DFT results

N-decorated O vacancy near the interface of amorphous Al2O3 on amorphous InGaZnO4, distance from interface 1 into the amorphous InGaZnO4: 0.2 Å
functional: r2SCAN
remark: one site in one model; a lower structure may be missing; includes a wider rearrangement of the stack; not checked against measurements
reaction energy of passivation with N2 as the atomic reservoir, EF at midgap of amorphous InGaZnO4 (negative if exothermic): 1.53 eV
energy of reaction for passivation from NH3 with 3/2 H2 given off, Fermi energy at midgap of amorphous InGaZnO4 (negative = exothermic): 2.52 eV